Simulation summary

Rh self-diffusion along the coincidence interface of Rh(111) with N-terminated TiN(111), matched at 16:13 surface cells, rotated by 13.9°, TiN strained by -0.4% and -0.4%
functional: RPBE
remark: the same calculation in r2SCAN missed its lab check; an idealized interface
Q ∥ [-101] (incl. any defect formation): 1.53 eV
Q ∥ [1-21] (incl. any defect formation): 1.53 eV
minimum activation energy over directions, referenced to bulk diffusion: -1.91 eV

β-Si3N4(0001) with 6.0 OH/nm² and 6.0 NH/nm², reaction O-H* + Ru(chd)(CO)3 → O-Ru(CO)3(chd·H)* (Ru(chd)(CO)3 = tricarbonyl(1,3-cyclohexadiene)ruthenium), 1.50 nm² cell
functional: r2SCAN+rVV10
remark: the slab has a lower form
newly formed H-C bond length in the product: 1.09 angstrom
newly formed Ru-O bond length in the product: 2.20 angstrom

gallium nitride (GaN) (P63mc), Si substituting for Ga at an a-type threading edge dislocation (TED), Burgers vector 1/3⟨11-20⟩, line along [0001], glide plane (1-100), core structure: 5/7 ring, one defect per 10.4 Å of line
functional: DFT-r2SCAN
remark: not checked against measurements
core-site defect level (+1/0) above bulk Ev: 1.19 eV
core-site defect level (0/-1) above bulk Ev: 1.87 eV

reaction Ru(cymene)(chd)* → Ru(cyclo[C(CH(CH2)(CH3))CHCHC(CH3)CHCH])(chd)* + H* on Ru(10-15), chd: 1,3-cyclohexadiene, cymene: p-cymene
functional: harmonic transition-state theory on optB88-vdW//rev-vdW-DF2
remark: the same calculation in rev-vdW-DF2 missed its lab check on barriers
log10 of the rate constant of the forward reaction in s⁻¹ at 200 °C: 5.3
log10 of the rate constant of the forward reaction in s⁻¹ at 300 °C: 6.5
log10 of the rate constant of the forward reaction in s⁻¹ at 400 °C: 7.4
log10(k_rev/s⁻¹) at 300 °C, per site at unit coverages: 7.4
log10 of the fraction of gas-phase collisions with the surface that lead to reaction at 300 °C: 0.0

amorphous gallium zinc oxide with an atomic Ga:Zn ratio of 1:2, O atom (bonded to 1 Ga and 2 Zn; 3.07 Å from the defect) at interstitial H (charge +1; as a hydroxyl; nearest metals Ga at 2.4 Å, Zn at 2.5 Å, Zn at 2.6 Å, Ga at 2.8 Å and Zn at 3.1 Å)
functional: HSE06 on r2SCAN geometries
remark: such values missed their lab check; a learned potential made the glass
¹⁷O quadrupole coupling C_Q (eQV_zz/h): 5.28 MHz

anti-aligned bilayer ZrSe2 under interlayer sliding (initial stacking AbC AcB, final stacking AbC BaC), under a vertical pressure of 4 GPa, sites lettered from the bottom, anions in capitals
functional: DFT (LDA)
remark: not checked against measurements
monolayer 2D elastic constant C11: 70.2 N/m
monolayer 2D elastic constant C12: 13.5 N/m

the gas-phase dissociative electron attachment e⁻ + Zn(OiPr)2 → Zn(OiPr)⁻ + OiPr
functional: ωB97M-V//ωB97X-D3(BJ)
remark: not checked against measurements
thermodynamic energy threshold E_thr at 0 K: 1.92 eV

SiO2 on the polar faces of Al0.25Ga0.75N, Ga atom (bonded to 4 N at 1.95 to 1.96 Å; 5.8 Å into the Al0.25Ga0.75N from the interface at the metal face (0001) of Al0.25Ga0.75N) in a stack
functional: DFT-HSE06
remark: one small model of the interface
ground-state intrinsic atomic orbital (IAO) charge on the gallium atom: 0.85 e